formula; space group; system; functional; remark; result; measured
Y2CuSb4; P-4m2, No. 115; -; r²SCAN; -; "density ρ 6.83 g/cm^3; E_hull (compound itself excluded from the hull) 9 meV/atom; cohesive energy (E_coh) 3.98 eV per atom; N(EF) 0.34 per eV per atom"; -
BaLaGa3O7; Cmm2, No. 35; -; r²SCAN; -; "density ρ 5.49 g/cm^3; E_hull (compound itself excluded from the hull) -7 meV/atom; cohesive energy (E_coh) 5.54 eV per atom"; -
Pt7Cu; Fm-3m, No. 225; (1 1 1) facet; r²SCAN; -; surface energy per unit area 1.7 J m-2; -
W15Mo16Pd; F-43m, No. 216; Pd in dilute solid solution; r²SCAN; -; "dopant solution energy 1.16 eV; dissolution energy per dopant atom at saturation 1.28 eV; dopant relaxation volume -0.8 Å3; Eb (solute–vacancy) 0.54 eV"; -
Na2Cu2ThTe4; C2/m, No. 12; -; r²SCAN; -; "density ρ 5.93 g/cm^3; E_hull (compound itself excluded from the hull) 36 meV/atom; cohesive energy (E_coh) 3.68 eV per atom"; -
CaGeN2; I-42d, No. 122; -; DD-r2SCANH with spin-orbit coupling; -; offset of the lowest direct gap above the band gap computed with DD-r²SCANH 0.00 eV; -
Mg2TiIr5B2; P4/mbm, No. 127; -; r²SCAN; -; total magnetic moment per atom 0.0 μ_B/atom; -
Bi4MnSi5O18; Pm, No. 6; -; HSE06; -; heat of formation -2.1 eV per atom; -
K6OTe2; P-3m1, No. 164; -; r2SCAN+rVV10, for its lowest face; -; "E_surf 0.27 J m-2; surface ionization energy 3.83 eV"; -
Ho4O4S3; Amm2, No. 38; -; HSE06; 4f levels left out; calculated E_gap 3.0 eV; -
AgCuCdGeSe4; I-4, No. 82; (0 0 1) facet; r2SCAN+rVV10; -; surface energy per unit area 0.6 J m-2; -
BaNi2Al9; P6/mmm, No. 191; -; r²SCAN; -; total magnetic moment per atom 0.0 μ_B/atom; -
LaCd3As3; P63/mmc; no spin; r²SCAN; -; V/N 26 Å3/atom; -
LiCu3S3; R3m, No. 160; -; r²SCAN; -; V/N 18 Å3/atom; -
CuGa5O8; F-43m, No. 216; -; r2SCANh; -; heat of formation -1.9 eV per atom; -
Ca4Bi2O; I4/mmm, No. 139; -; HSE06; -; "calculated minimum direct energy gap 1.73 eV; calculated SOC-corrected band gap 0.86 eV"; -
InNb3O9; P2_1, No. 4; -; r²SCAN; -; r2SCAN-calculated ε_inf 5.41; -
TiCuSi; Pnma, No. 62; -; r²SCAN; -; "spin polarization of the current (negative for minority spin) 0.00 %; minimum plasma frequency over all directions 2.29 eV; largest principal plasma frequency 3.21 eV; bulk resistivity times mean free path, ρ0λ 18.7 10⁻¹⁶ Ω m²; resistivity times electron mean free path along the axis where the product is smallest 13.2 10⁻¹⁶ Ω m²; worst-axis ρλ product 23.8 10⁻¹⁶ Ω m²"; -
CrGe2; P6222; -; PBEsol; -; total magnetic moment per atom 0.0 μ_B/atom; -
In24VAs7O56; C2, No. 5; -; r²SCAN; -; heat of formation -1.7 eV per atom; -
V4SiC2; Cmcm, No. 63; W in dilute solid solution; r²SCAN; -; "dissolution energy of tungsten 0.37 eV; enthalpy of solution of W at saturation 0.37 eV; ΔV_rel(W) 2.1 Å3"; -
Nd4GeSe3; I4/mmm, No. 139; -; r2SCAN+rVV10; -; "crystal elongation from the Wulff construction 1.04; degree of flatness of the equilibrium particle shape 1; mean specific surface energy of the Wulff polyhedron 0.81 J m-2; E_f of a 5 nm nanoparticle -1.753 eV per atom; sphericity of the Wulff shape 0.82"; -
Cu4CdZnSn2S8; P-42m; -; r²SCAN; -; V/N 21 Å3/atom; -
SnO2 (tin(IV) oxide); Pbcn, No. 60; -; HSE06; -; "calculated minimum direct energy gap 3.08 eV; calculated SOC-corrected band gap 3.09 eV; density ρ 6.99 g/cm^3; E_hull (compound itself excluded from the hull) 12 meV/atom"; "SnO2 (cassiterite, tetragonal, P42/mnm): density = 6.992 g/cm³ (X-ray); SnO2 (rutile, P42/mnm): band gap = 3.6 eV (direct, low temperature), band gap = 3.7 eV (0 K)"
CsCl-type LiAg; Pm-3m, No. 221; (1 0 0) facet, sites: 2; RPA, on RPBE's structures; relaxed again to a volume 10% larger than its try's; CO adsorption energy E_ads calculated within the random-phase approximation (RPA) -0.23 eV; -
Nb5Mo; P4/mmm, No. 123; -; r²SCAN; -; V/N 18 Å3/atom; -
CuAu-ordered GaAlAs2; P-4m2; -; r2SCAN+rVV10; -; V/N 23 Å3/atom; -
Y8As4S3; C2/m; (010) surface; r²SCAN; -; surface energy per unit area 0.7 J m-2; -
gamma-caesium lead iodide; Pnma, No. 62; -; HSE06; -; "calculated minimum direct energy gap 3.28 eV; calculated SOC-corrected band gap 2.53 eV"; -
NdFeRu; Imma; (001) surface; r2SCAN+rVV10; -; surface energy per unit area 1.8 J m-2; -
La2Cu4Ge3As; P4mm; -; r²SCAN; -; calculated E_gap 0.0 eV; -
Ti3InB; Pm-3m, No. 221; (1 1 0) facet; r²SCAN; -; surface energy per unit area 2.4 J m-2; -